Computed values

Calculations on a neutral Ga-site vacancy (V(Ga)) in hexagonal BaZnGa (space group P63/mmc) (24-atom cell) with r²SCAN+SOC yield a D(E) averaged from about 0.4 eV below to about 0.4 eV above EF of 0.734 states/eV per atom. With r2SCAN, we obtain for Cd substituting for Ti (Cd(Ti)) in CsCl-type TiRu (1 in 16) a D(E) averaged from about 0.4 eV below to about 0.4 eV above EF of 0.268 states/eV per atom. Calculations on monoclinic La2CuSn4 (space group Pm) with r2SCAN yield a D(E) averaged from about 0.4 eV below to about 0.4 eV above EF of 0.308 states/eV per atom. With r²SCAN+rVV10, we obtain for orthorhombic Hf3Zr3Co4Si6 (space group Amm2) a D(E) averaged from about 0.4 eV below to about 0.4 eV above EF of 0.695 states/eV per atom. With r2SCAN, we obtain for Ti2CrMnO8 (space group Cm) a D(E) averaged from about 0.4 eV below to about 0.4 eV above EF of 0.135 states/eV per atom, a spin polarization P close to the Fermi level of 99.99 %, a VRH shear modulus G of 76.56 GPa, a Young's modulus (Voigt–Reuss–Hill average) of 203.0 GPa, a largest atomic spin magnetic moment of 2.549 μ_B and a mixing enthalpy with respect to Cm Cr3MnO8 and Cm Ti3MnO8 of 10.51 meV atom⁻¹. Calculations on Hf substituting for Zr (Hf(Zr)) in hexagonal ZrTa2AlC2 (space group P63/mmc) (1 in 8) with LDA yield a D(E) averaged from about 0.4 eV below to about 0.4 eV above EF of 0.289 states/eV per atom. Calculations on a neutral N-site vacancy (V(N)) in tetragonal SrRh2B2N (space group I4/mmm) (30-atom cell) with HISS yield a D(E) averaged from about 0.4 eV below to about 0.4 eV above EF of 0.152 states/eV per atom. With HISS, we obtain for a neutral P-site vacancy (V(P)) (next to 4 Co and 2 Ni) in monoclinic Co3NiP4 (space group Pm) (32-atom cell) a D(E) averaged from about 0.4 eV below to about 0.4 eV above EF of 0.266 states/eV per atom. Calculations on Pt substituting for Ni in CeNi2 (space group Fd-3m) (1 in 16) with PBEsol yield a D(E) averaged from about 0.4 eV below to about 0.4 eV above EF of 2.195 states/eV per atom. Calculations on Hf2Ni9As (space group P4/mmm) with SOGGA yield a D(E) averaged from about 0.4 eV below to about 0.4 eV above EF of 0.442 states/eV per atom. With r²SCAN+SOC, we obtain for a neutral Al-site vacancy (V(Al)) (next to 3 Al, 4 Pt and 3 Ru) in monoclinic Ru3Pt4NiAl4 (space group Cm) (36-atom cell) a D(E) averaged from about 0.4 eV below to about 0.4 eV above EF of 0.708 states/eV per atom. Calculations on a neutral Nb-site vacancy (V(Nb)) in tetragonal Cs2NbBr2I4 (space group I4/mmm) (36-atom cell) with r2SCAN yield a D(E) averaged from about 0.4 eV below to about 0.4 eV above EF of 0.572 states/eV per atom. With AM05, we obtain for hexagonal Ba2Zn2GeSn (space group P-6m2) a D(E) averaged from about 0.4 eV below to about 0.4 eV above EF of 0.399 states/eV per atom. With r²SCAN+D3(BJ)-ATM+SOC, we obtain for Sb substituting for Se (Sb(Se)) (site 2 of 2) in hexagonal NbSe2 (space group P63/mmc) (1 in 32) (remark: doubtful: the cells may differ in a second way, such as a distortion that only some of them made, so their differences needn't come from the stated change) a D(E) averaged from about 0.4 eV below to about 0.4 eV above EF of 0.600 states/eV per atom. With r2SCAN, we obtain for Cu substituting for Pt (site 1 of 4) in La3YPt8 (space group Cm) (1 in 24) a D(E) averaged from about 0.4 eV below to about 0.4 eV above EF of 0.473 states/eV per atom. With SCAN+rVV10, we obtain for monoclinic HfZr3SeTe7 (space group Pm) a D(E) averaged from about 0.4 eV below to about 0.4 eV above EF of 0.218 states/eV per atom.